With HSE12s, we obtain for cubic MnGe (P213) (uniaxial [001] strain of -3%) a total magnetic moment per atom of 1.53 μB/atom. When unstrained MnGe (B20, P213) is measured, the saturation moment per atom is 0.95 μB (in a saturating field, 5 K, approximate; field-induced technical saturation above about 13 T, helimagnet, magnetization curves).

Calculations on Hf4Fe4Cu2Rh2AlIn3 (Fmm2) with DFT-HSE06 yield a total magnetic moment per atom of 0.33 μB/atom.

With DFT-r2SCAN, we obtain for cubic Mn2FeAl (Fm-3m) (remark: not the ground state) a total magnetic moment per atom of 2.07 μB/atom.

Calculations on tetragonal CoPt6Ni (P4/mmm) with HISS yield a total magnetic moment per atom of 0.56 μB/atom.

Calculations on trigonal Ni2Cu (P-3m1) ((0001) plane strained biaxially by +1.5%) with DFT-PBEsol yield a total magnetic moment per atom of 0.29 μB/atom.

With DFT-HSE06, we obtain for trigonal Fe6O (P-31m) a total magnetic moment per atom of 2.63 μB/atom.

Calculations on alpha-Fe (spin-parallel state) with AM05 yield a total magnetic moment per atom of 2.13 μB/atom. In experiments on Fe (Im-3m), the saturation moment per atom is 2.22 μB (from saturation magnetisation).

With DFT-r2SCAN, we obtain for tetragonal Co4Rh (I4/m) (pressurized to 4 GPa) a total magnetic moment per atom of 1.69 μB/atom.

With DFT-r2SCAN, we obtain for tetragonal WFeIr2 (P4/mmm) (keeping the NbFeIr2 lattice) a total magnetic moment per atom of 0.52 μB/atom.

Calculations on orthorhombic CoPdNi (Imm2) with DFT-PBEsol yield a total magnetic moment per atom of 0.93 μB/atom.

With PBEsol+SOC, we obtain for CuCrO2 (P63/mmc) (spins up-up-down-down) a total magnetic moment per atom of 0.00 μB/atom.

Calculations on tetragonal RuPt2Ni2Co5 (P4mm) with DFT-r2SCAN yield a total magnetic moment per atom of 1.38 μB/atom.

With SCAN, we obtain for cubic WRu (Pm-3m) a total magnetic moment per atom of 0.43 μB/atom.

Calculations on NiOF3 (C2/m) (-2.4% uniaxial strain along [010]) with DFT-HSE06 (remark: doubtful: the run may have ended in a false, metastable or unconverged electronic or spin state) yield a total magnetic moment per atom of 0.40 μB/atom.

Calculations on TaCo4Cu (F-43m) (+1.5% biaxial strain in the (001) plane) with DFT (LDA) (remark: doubtful) yield a total magnetic moment per atom of 0.46 μB/atom.

Calculations on orthorhombic Pt4NiGa (Cmmm) (FM state) with DFT-PBEsol yield a total magnetic moment per atom of 0.11 μB/atom.